Computed values

Task: estimate the RPBE//rev-vdW-DF2 result for the reaction SiH3CH3* → SiH2CH3* + H* on Si-terminated PtSi(011) (axes b < a < c) precovered with 15.8 Si per nm² (slab cell with a surface area of 1.58 nm²) (remark: the surface itself rearranges; the search may have missed a lower arrangement of the layer).
Answer: E_a,app (from the gas-phase reactant) 1.04 eV

Q: What does B3LYP-D4/C-PCM give for TS-1 of Si-Si bond breaking by the F⁻ anion in the silicon model cluster Si(OH)3-SiF3 in aqueous solution (3 further explicit waters, etchant at 1 mol/L, associative path; at this point: Si-F forms)?
A: The distance between the central Si and the leaving Si is 2.344 Å, the imaginary-mode frequency ν_i (magnitude) is 138 1/cm, the r(Si–F, forming) is 2.425 Å and the attack angle relative to the bond to the leaving group is 173 deg.

Task: estimate the r2SCAN result for interstitial F near the a-Al2O3/a-InGaZnO4 interface (0.2 Å inside a-Al2O3 from interface 1, Al coordination number 2 (q = +1) and 3 (q = -1)) (remark: one site in one model; one charge is only metastable; the glass itself may hold the carrier; includes a wider rearrangement of the stack; involves a charge at which the stack's own anions bond to each other; the defect moves or rebonds away from this site; the same calculation in HSE06 missed its lab check).
Answer: (+1/0) charge transition level above the a-InGaZnO4 VBM 0.22 eV and (+1/-1) charge transition level above the a-InGaZnO4 VBM 0.15 eV

Q: What does ωB97M-V//r2SCAN+rVV10 give for the reaction FeCl2* + F* + HCl(g) → FeCl3* + HF(g) at a top Fe atom (originally bonded to 5 F) on fivefold site of FeF3(01-12) (1.33 nm² slab cell) (remark: not checked against measurements; a state may be metastable)?
A: The reaction energy of the ligand uptake step is 1.20 eV.

Q: What does r2SCAN give for an O atom (bonded to 2 In, 1 Ga and 1 Zn; 3.40 Å from the defect) at an O vacancy (charge 0; the missing O was bonded to 3 In and 1 Zn; nearest metals In at 1.7 Å, Zn at 1.9 Å, In at 2.5 Å, In at 2.6 Å and In at 3.2 Å) in amorphous In-Ga-Zn oxide (In:Ga:Zn = 2:1:3) (remark: not checked against measurements; a learned potential made the glass; includes a lasting rearrangement of the glass; with the core hole its sign may differ)?
A: The initial-state chemical shift of the O 1s binding energy from its mean in the defect-free film is 0.81 eV and the initial-state O 1s core-level binding energy shift relative to the same atom in the defect-free structure is 0.12 eV.

Q: What does RPBE//r2SCAN+rVV10 give for the reaction HF(g) → HF(surface, split or whole) on fluorinated anatase TiO2(001) with 4.7 terminal F per nm², after adsorption of 1.6 HF per nm² (1.28 nm² slab cell) (remark: not checked against measurements; a rebuilt layer, which a real surface needn't reach)?
A: The mean ΔE_rxn from zero up to this coverage is -0.61 eV and the mean differential reaction energy over the coverage step from 0.8 per nm² to this coverage is -0.92 eV.

Q: What does RPBE on rescaled r2SCAN geometries give for one N atom captured by the Ir monovacancy in tetragonal iridium dioxide (space group P42/mnm, #136) (1 O neighboring N, with off-lattice displacement of host O) (remark: not checked against measurements)?
A: The vacancy trapping energy of interstitial nitrogen neglecting zero-point energy (positive when trapping is favorable) is 2.58 eV and the N–vacancy binding energy (relative to interstitial N, positive for attraction, with r2SCAN ZPE correction) is 2.56 eV.

Q: What does LAK ΔSCF on r2SCAN geometries give for the nearest metal to an H on metal at interstitial H (charge -1) in non-crystalline In–Ga–Zn oxide with [In]:[Ga]:[Zn] = 4:1:1 (remark: not checked against measurements; a learned potential made the glass; some sites include a lasting rearrangement of the glass; most sites probably have a lower form)?
A: The 1σ scatter in ΔE_B(Zn 2p) over 10 sites where the atom is Zn is 0.20 eV.

Task: estimate the RPBE on rescaled rev-vdW-DF2 geometries result for diffusion of subsurface F toward the Si-terminated TaSi2(10-12) surface (most weakly bound atom of a 9.8 atoms/nm² F adlayer (10 per cell), the rest remaining adsorbed, from its most stable site at a depth of 2.15–4.3 Å to its most stable subsurface site within 2.15 Å of the surface) (remark: not checked against measurements; the layer reconstructs the surface, and other reconstructions may be lower; metastable, as a structure with a displaced host atom lies lower; the saddle leads to a state with a displaced host atom; not the effective barrier, as the route passes a lower minimum that would trap the atom).
Answer: energy of the saddle point relative to the starting site, without zero-point energy 0.60 eV

Q: What does HSE06 give for Cr on Ga's site in zinc-blende GaAs (space group F-43m) (charge -1, spin 2, about Cs symmetry, nucleus: As with 3 Ga at 2.41 to 2.43 Å and 1 Cr at 2.51 Å, 2.51 Å from the atom with the most spin) (remark: the isotropic part lacks core polarization; in a test radical the isotropic part was over 25% off the all-electron value)?
A: The ⁷⁵As isotropic hyperfine coupling constant a_iso is -15.2 MHz and the axial hyperfine interaction parameter b for ⁷⁵As (where A∥ = a + 2b) is -2.92 MHz.

Task: estimate the B2GP-PLYP-D3(BJ)//ωB97X-D3(BJ) result for the gas-phase dissociative electron attachment e⁻ + ScCl2(NMe2) → ScCl(NMe2) + Cl⁻ (remark: not checked against measurements).
Answer: thermochemical threshold E_th(0 K) 1.90 eV

Q: What does LAK with a full core hole on r2SCAN geometries give for an O atom (of a hydroxyl; neighbours Ga at 1.94 Å (which has 5 O), In at 2.29 Å (6 O), In at 2.62 Å (6 O); H at 0.972 Å; 0.97 Å from the defect) at interstitial H (charge +1; as a hydroxyl; nearest metals Ga at 2.5 Å, In at 2.7 Å, Ga at 2.9 Å, In at 3.1 Å and Zn at 3.1 Å) in amorphous InGaZnO4 cooled from the melt at 3 K/ps (1 eV smearing, energy calibration from the experimental ZnO peak position) (remark: not checked against measurements; a learned potential made the glass)?
A: The O K-edge absorption cross section at the 1st of 2 peaks is 1.50 Mb and the O K-edge XAS peak cross-section (peak 2 of 2) is 1.16 Mb.

Q: What does rev-vdW-DF2 give for NH2 adsorbed on Ir(211) precovered with 1.8 CH2CHCH2 per nm² (1.09 nm² cell)?
A: The smallest bond length between N of the adsorbate and Ir of the surface is 2.09 Å and the N–H bond distance in the adsorbate is 1.02 Å.

Q: What does HSE06 ΔSCF on r2SCAN+rVV10 geometries give for an F atom (in F4H3N2W; bonded to W; accepting an H bond from O; one of 3 alike) of the adsorbed product of the step O-WF5* + N2H4 → O-WF4(NHNH2)* + HF (earlier: WF6 binds at O-H and loses F as HF) on hydroxylated α-cristobalite SiO2(101) (single silanols, 4.9 OH/nm²) (0.61 nm⁻² coverage) (remark: not checked against measurements; the product may have lower forms)?
A: The F 1s binding energy shift relative to F bonded to W in gas-phase WF6 is -2.55 eV.

Q: What does RPBE ΔSCF on r2SCAN+rVV10 geometries give for a Ru atom (bonded to 5 O, and to 2 Mo of the surface) of intact adsorbed Ru(acac)3 on clean Mo(110) surface (0.65 nm⁻² coverage) (remark: not checked against measurements; partly dissociated, with a bond stretched by over 18%; at best metastable, as a reacted form is lower; less sure for a transition metal in a compound)?
A: The core-level Ru 3d5/2 binding-energy shift (relative to Ru bonded to 10 C in gaseous RuCp2, after adding the adsorbate-free surface's work function) is -0.99 eV.

Task: estimate the HSE06 result for a Ca-for-Ga substitution adjacent to a vacancy on the O sublattice in beta-gallia (space group C2/m, #12) (charge +2, spin 1/2, on the Ga site with 4 O at a mean 1.84 Å and the O site with 3 Ga at a mean 1.91 Å, about C1 symmetry, nucleus: Ga with 4 O at 1.83 to 1.86 Å, 3.36 Å from the atom with the most spin) (remark: the isotropic part lacks core polarization).
Answer: ⁶⁹Ga isotropic hyperfine coupling -14.4 MHz and ⁶⁹Ga anisotropic hyperfine parameter b (A∥ = a + 2b) 0.51 MHz

Q: What does PBEsol on HSE06 geometries give for a Zr-for-Hf substitution in polar orthorhombic hafnium dioxide (space group Pca21, #29) (charge -1, spin 1/2, about C1 symmetry, nucleus: Hf with 7 O at 2.05 to 2.23 Å, 3.39 Å from the atom with the most spin) (remark: the electron may be partly the host's own)?
A: The Voronoi spin population of the atom is 0.045 electrons.

Q: What does r2SCAN+rVV10 give for t-phase HfO2 (P42/nmc) with 6.25% Sc (cation-site basis) and 1.56% compensating O vacancies (O-site basis) (lattice-matched to the polar phase's (111) plane under +1% biaxial strain, own minimum-energy orientation, cation disorder from a single Hf30Sc2O63 SQS) (remark: this method missed its lab check; the tetragonal cell is distorted, and is tetragonal only on average)?
A: The energy difference from the polar Pca2_1 film, E − E_film(Pca2_1) is 42.9 meV per formula unit.

Task: estimate the r2SCAN result for an O atom (bonded to 1 Ga and 2 Zn; 3.21 Å from the defect) at an O vacancy holding one H (charge +1; as H on metal; the missing O was bonded to 2 Ga and 1 Zn; nearest metals Ga at 1.8 Å, Ga at 2.2 Å, Zn at 2.4 Å, Ga at 2.9 Å and Ga at 3.1 Å) in amorphous gallium zinc oxide with an atomic Ga:Zn ratio of 5:1 (remark: such values missed their lab check; a learned potential made the glass).
Answer: NQCC C_Q for ¹⁷O 4.92 MHz and EFG asymmetry parameter η 0.48

Task: estimate the rev-vdW-DF2//r2SCAN+rVV10 result for Hf(NMe2)4 adsorbed on bare diamond(100), with symmetric dimers (2×1) (coverage 0.99 per nm², reacted: split into HfC8H23N4 (on C) and H (on C), 1 C-H bond opened) (remark: the same calculation in r2SCAN+rVV10 missed its lab check; other products may be lower).
Answer: reactive adsorption energy relative to the gas-phase molecule (negative = exothermic) -6.04 eV

Q: What does LAK ΔSCF on r2SCAN geometries give for an O atom (neighbours In at 2.08 Å (which has 5 O), In at 2.14 Å (5 O), In at 2.20 Å (6 O), Zn at 2.28 Å (5 O); 3.66 Å from the defect) at an O vacancy holding two H (charge 0; as two H on metals; the missing O was bonded to 3 In; nearest metals In at 1.8 Å, In at 2.2 Å, In at 2.3 Å, In at 3.1 Å and In at 3.3 Å) in amorphous indium zinc oxide with an atomic In:Zn ratio of 5:1 (remark: not checked against measurements; a learned potential made the glass; includes a lasting rearrangement of the glass)?
A: The E_B(O 1s) − ⟨E_B(O 1s, defect-free film)⟩ is -0.31 eV.

Task: estimate the RPBE result for a lone Au adatom on 3% biaxially compressed Ag(111) (remark: not checked against measurements).
Answer: adatom migration barrier for hopping in the most favourable direction 0.058 eV

Q: What does PBE0-D3(BJ)/SMD//B3LYP-D4 give for the cleavage of the Si–O bond by aqueous F⁻ in the Si(OSiH3)F2-OSiH3 cluster model of SiO2 (no further explicit solvent waters, etchant at 1 M, associative pathway) (remark: this method missed its lab check; rough, as its top isn't a saddle; with so few waters the barrier may be far off)?
A: The free energy of activation ΔG_act (25 °C, max. rise from reactants or any prior minimum) is 116.7 kJ mol⁻¹ and the log10 of the per-bond transition state theory rate in s⁻¹ at 25 °C in 1 M etchant is -7.7.

Task: estimate the r2SCAN with semicore states result for an O atom (bonded to 1 In, 1 Ga and 2 Zn at 1.87 to 2.32 Å) in non-crystalline In–Ga–Zn oxide with [In]:[Ga]:[Zn] = 1:3:2 (melt-quench model no. 8, without defects) (remark: such values missed their lab check; a learned potential made the glass; the sign means little, as η is near 1).
Answer: NQCC C_Q for ¹⁷O -2.11 MHz